When Eu(SO4)(OH) (space group P21/c) is calculated with r2SCAN meta-GGA, the E_f is -2.06 eV per atom.
We ran r2SCAN meta-GGA on ordered Ba₀.₅Ca₀.₅MgIn₂ (space group R3̄m) and found that its intraband plasma frequency is 3.39 eV, its √⟨v_F²⟩ is 6.97 ×10⁵ m/s, its ρ0 × λ is 31.6 ×10⁻¹⁶ Ω m², its min. plasma freq. is 2.93 eV, its maximum Drude plasma frequency is 3.60 eV and its product of bulk resistivity and mean free path (ρ0λ) along the optimal axis is 29.1 ×10⁻¹⁶ Ω m².
When NpKCs₂F₆ (space group R3̄m) is calculated with r2SCAN+U, the total magnetic moment per atom is 0.40 μB/atom.
When Mn2CoAl (space group P4mm) is calculated with r2SCAN meta-GGA, the local magnetic moment on Co is 1.45 μ_B.
We ran r2SCAN meta-GGA on fluorite-type lanthanum dihydride (space group Fm3̄m) and found that its mean atoms-in-molecules (AIM) basin volume for La is 24.3 Å³ and its mean atoms-in-molecules (AIM) basin volume for H is 10.6 Å³.
When MoCa₂Li₃O₆ (space group C2/m) is calculated with r2SCAN+U, the total magnetic moment per atom is 0.00 μB/atom.
We ran r2SCAN+rVV10 on C₁₄H₁₁KO₄ (space group C2/c) and found that its average Bader charge of K is 0.90 e, its average Bader charge of H is 0.11 e, its average Bader charge of C is 0.21 e and its average Bader charge of O is -1.28 e.
When ZnPdNiSr (space group R3m) is calculated with r2SCAN meta-GGA, the average Bader charge of Sr is 1.36 e, the average Bader charge of Ni is -0.44 e, the average Bader charge of Pd is -0.92 e and the average Bader charge of Zn is 0.00 e.
We ran r2SCAN meta-GGA on Zn₂RuSi (space group P6₃/mmc) and found that its Vzz(Ru) is -13.5 ×10²¹ V/m², its η of the EFG at Ru is 0.00, its magnitude of the Ru quadrupole coupling constant is 151 MHz, its frequency of the uppermost Ru NQR line is 45.2 MHz, its Vzz(Zn) is -3.05 ×10²¹ V/m² and its η of the EFG at Zn is 0.00.
We ran r2SCAN+rVV10 on In₂SiTe (space group I4̄2d) and found that its average Bader charge of In is 0.55 e, its average Bader charge of Si is -0.41 e and its average Bader charge of Te is -0.68 e.
When ordered La₃AsTe₁.₅Se₀.₅ (space group C2/m) is calculated with r2SCAN+rVV10, the mean atomic volume is 31.3 Å^3/atom.
When MgTaF6 (space group P-1) is calculated with r2SCAN meta-GGA, the stiffness coefficient c44 is 46.4 GPa, the stiffness coefficient c55 is 30.7 GPa, the stiffness coefficient c66 is 34.7 GPa, the stiffness coefficient c14 is -17.7 GPa, the stiffness coefficient c15 is -4.2 GPa and the stiffness coefficient c16 is 4.1 GPa.
When Os₂GdCeP₂O₂ (space group P4mm) is calculated with r2SCAN meta-GGA, the Ce spin moment magnitude (with SOC) is 0.64 μ_B, the Gd spin moment magnitude (with SOC) is 6.82 μ_B and the net μ_spin (SOC) is 6.32 μB per formula unit.
We ran r2SCAN+rVV10 on NpHgLiCl₆ (space group P312) and found that its dNN(Li–Cl) is 2.58 angstrom, its dNN(Hg–Cl) is 2.70 angstrom and its dNN(Np–Cl) is 2.72 angstrom.
When Y3Cr2N6 (space group C2/m) is calculated with r2SCAN meta-GGA, the mean atomic volume is 12.0 Å^3/atom.
We ran r2SCAN+rVV10 on C₁₁H₉BrO₄ (space group P2₁) and found that its electron DOS mass mde is 6.9 m_e, its conduction-band effective DOS at 300 K is 4.5e+20 cm⁻³, its energy of the next conduction band above the lowest one is 0.00 eV, its effective mass of holes is 7.5 m_e, its hole DOS mass mdh is 6.9 m_e and its effective density of states at the valence band edge at 300 K is 4.6e+20 cm⁻³.